{"compound": "Tl2AgPdCl6", "space_group": "#87", "method": "r2SCAN+rVV10", "centroid of the occupied Pd 4d PDOS (EF = 0) [eV]": -3.30, "Cl 3p orbital occupancy per atom": 5.4, "centroid of the occupied Cl 3p PDOS (EF = 0) [eV]": -3.19}
{"compound": "TlAuSe", "space_group": "Imma", "method": "r2SCAN+rVV10", "centroid of the occupied Se 4p PDOS (EF = 0) [eV]": -2.63}